Calculated properties

Within HSE06@PBE, an In2Hf2O7(010) slab [C2/m] (4.5 Å slab) is found to have a calculated VBM–CBM gap of 4.12 eV.
Within SCAN, an ordered Hg0.4Zn0.6S0.8Se0.2(010) slab [Imm2] (7.9 Å slab) (remark: doubtful: it includes the strain energy of another functional's geometry) is found to have a surface formation energy of 0.36 J m⁻².
Within r2SCAN, ordered Al0.25In0.75P [P-43m] is found to have a G_VRH of 37.99 GPa, an E_VRH of 97.25 GPa, a formation energy referenced to the F-43m phases of AlP and InP of 9.800 meV per atom, a ν_VRH of 0.280, a Vickers hardness (empirical model) of 5.737 GPa and a longitudinal wave speed c_L in a polycrystal of 5.416 km s⁻¹.
Within PBE+D3(BJ), an ordered Cd0.5Hg0.5S(11-20) slab [P3m1] (6.3 Å slab) is found to have an ionization potential (IP) of 5.94 eV.
Within PBE, a TiCoSi(100) slab [Pnma] (6.1 Å slab) is found to have a surface formation energy of 2.59 J m⁻².
Within PBE, Cs2SnF6 [P-3m1] is found to have an ε_∞ (isotropic average) of 2.197, an orientationally averaged refractive index in the long-wavelength limit of 1.482 and a birefringence (n_e − n_o) of -0.024.
a B2NP(11-20) slab [P3m1] (5.8 Å slab) was studied in PBE, where its electron affinity χ equals 4.41 eV.
Within PBEsol, Cu on the Ge site (CuGe) in Co3NiGeSi3 [R3] (1 out of 4) is found to have an energy of substitution of -0.06 eV.